Computed values

| formula | space group | case | functional | result |
|---|---|---|---|---|
| orthorhombic Sn₂HfTiO₆ (tin hafnium titanium oxide) | Amm2 | under uniaxial strain of -2.4% in the [001] direction | DFT-PBEsol | longest O bond length in the first coordination shell 2.190 angstrom; mean ε_trans 0.532 % |
| monoclinic Al₃GaO₆ (aluminum gallium oxide) | Cm | +1.5% isotropic strain within the (010) plane | DFT-PBE | longest O bond length in the first coordination shell 2.091 angstrom; lattice strain perpendicular to the (010) planes -0.699 % |
| thortveitite-type YDS | - | -0.75% isotropic strain within the (100) plane | DFT-PBEsol | longest O bond length in the first coordination shell 1.643 angstrom; lattice strain perpendicular to the (100) planes 0.645 % |
| sinoite (disilicon dinitride oxide) | - | +1.2% isotropic strain within the (010) plane | DFT-PBEsol | longest O bond length in the first coordination shell 1.639 angstrom; lattice strain perpendicular to the (010) planes -0.579 % |
| monoclinic Zr₃Nb₂O₁₀ (zirconium niobium oxide) | C2/m | under uniaxial strain of -2.4% in the [100] direction | DFT-PBEsol | longest O bond length in the first coordination shell 2.574 angstrom; mean ε_trans 0.971 % |
| monoclinic titanium orthosilicate | P2 | under uniaxial strain of +0.8% in the [010] direction | DFT-PBEsol | longest O bond length in the first coordination shell 1.814 angstrom; mean ε_trans -0.075 % |
| monoclinic GeSi₃O₈ | C2 | -1.5% isotropic strain within the (001) plane | DFT-PBEsol | longest O bond length in the first coordination shell 1.743 angstrom |
| SiCO4 | C2 | at 2.5 GPa | DFT-PBEsol | longest O bond length in the first coordination shell 1.614 angstrom; relative volume change -8.807 % |
| orthorhombic Hf₂ZrTiO₈ (hafnium zirconium titanium oxide) | Pmm2 | 1.5 GPa | DFT-PBEsol | longest O bond length in the first coordination shell 2.582 angstrom; relative volume change -0.836 % |
| lanarkite-type lead oxymolybdate | - | under uniaxial strain of -1% in the [010] direction | DFT (r2SCAN) | longest O bond length in the first coordination shell 2.312 angstrom; mean ε_trans 0.286 % |
| beta-lithium metagallate | - | - | DFT-PBEsol | longest O bond length in the first coordination shell 1.983 angstrom |
| B-type scandium(III) oxide | C2/m | under uniaxial strain of +3% in the [001] direction | DFT-PBEsol | longest O bond length in the first coordination shell 2.557 angstrom; mean ε_trans -0.707 % |
| monoclinic BaSr₂Sn₃O₆ (barium strontium tin oxide) | C2 | -3.6% isotropic strain within the (001) plane | DFT (r2SCAN) | longest O bond length in the first coordination shell 2.553 angstrom; lattice strain perpendicular to the (001) planes 2.088 % |
| orthorhombic Sr₂ScNbO₆ (strontium scandium niobium oxide) | Amm2 | -3% isotropic strain within the (010) plane | DFT-PBEsol | longest O bond length in the first coordination shell 2.137 angstrom; lattice strain perpendicular to the (010) planes 2.269 % |
| orthorhombic Na₁₂Au₂CuAgO₈ | Amm2 | -1% isotropic strain within the (001) plane | DFT-PBE | longest O bond length in the first coordination shell 2.438 angstrom; lattice strain perpendicular to the (001) planes 0.457 % |
| orthorhombic Si₂GeO₆ | C222 | +1.2% isotropic strain within the (100) plane | DFT-PBEsol | longest O bond length in the first coordination shell 1.753 angstrom; lattice strain perpendicular to the (100) planes -1.191 % |
| monoclinic K₃TaNb₂O₉ (potassium tantalum niobium oxide) | Cm | -1% isotropic strain within the (100) plane | DFT-PBEsol | longest O bond length in the first coordination shell 2.115 angstrom; lattice strain perpendicular to the (100) planes 0.786 % |
| monoclinic Nb₃WO₈ (niobium tungsten oxide) | P2/m | 10 GPa | DFT-PBE | longest O bond length in the first coordination shell 2.071 angstrom; relative volume change -3.675 % |
| monoclinic Li₄YTaO₆ (lithium yttrium tantalum oxide) | C2 | under uniaxial strain of +0.8% in the [100] direction | DFT-PBEsol | longest O bond length in the first coordination shell 2.419 angstrom; mean ε_trans -0.155 % |
| orthorhombic Ca₂ZnO₃ (calcium zinc oxide) | Immm | +1.2% isotropic strain within the (001) plane | DFT-PBE | longest O bond length in the first coordination shell 2.427 angstrom; lattice strain perpendicular to the (001) planes -0.712 % |
| monoclinic Al₂TaNbO₈ (aluminum tantalum niobium oxide) | Cm | -2.4% isotropic strain within the (010) plane | DFT-PBE | longest O bond length in the first coordination shell 2.142 angstrom; lattice strain perpendicular to the (010) planes 1.591 % |
| orthorhombic CuSnO₂ (copper tin oxide) | Imma | - | DFT-PBEsol | longest O bond length in the first coordination shell 1.931 angstrom |
| orthorhombic CdZnSnO₄ (cadmium zinc tin oxide) | Imma | +0.8% isotropic strain within the (010) plane | DFT-PBEsol | longest O bond length in the first coordination shell 2.340 angstrom; lattice strain perpendicular to the (010) planes -0.633 % |
| SrZrO3 | Pnma | +2.25% biaxial strain in the (001) plane | DFT-PBEsol | longest O bond length in the first coordination shell 2.128 angstrom; lattice strain perpendicular to the (001) planes -1.841 % |
| monoclinic lutetium orthoaluminate | C2/m | 2 GPa | DFT-PBE | longest O bond length in the first coordination shell 2.387 angstrom; relative volume change -1.440 % |
| monoclinic La₃Re₂O₁₀ (lanthanum rhenium oxide) | C2/m | -0.75% isotropic strain within the (001) plane | DFT-PBE | longest O bond length in the first coordination shell 2.057 angstrom; lattice strain perpendicular to the (001) planes 1.020 % |
| YBa2Cu3O7 | Pmmm | +1% biaxial strain in the (001) plane | DFT (r2SCAN) | longest O bond length in the first coordination shell 1.974 angstrom; lattice strain perpendicular to the (001) planes -0.804 % |
| brownmillerite barium indium oxide | - | - | DFT-PBEsol | longest O bond length in the first coordination shell 2.146 angstrom |
| monoclinic zinc pyroarsenate | C2/m | +2% isotropic strain within the (010) plane | DFT (r2SCAN) | longest O bond length in the first coordination shell 1.725 angstrom; lattice strain perpendicular to the (010) planes -2.244 % |
| orthorhombic SrPbHf₂O₆ (strontium lead hafnium oxide) | Amm2 | under uniaxial strain of -0.8% in the [010] direction | DFT-PBEsol | longest O bond length in the first coordination shell 2.139 angstrom; mean ε_trans 0.160 % |
| orthorhombic lanthanum scandium oxide | Pnma | under uniaxial strain of +3% in the [100] direction | DFT-PBEsol | longest O bond length in the first coordination shell 2.507 angstrom; mean ε_trans -0.859 % |
| Nb2ZrMoO8 | Pmm2 | +1.5% uniaxial strain along [010] | DFT-PBEsol | longest O bond length in the first coordination shell 2.582 angstrom; mean ε_trans -0.224 % |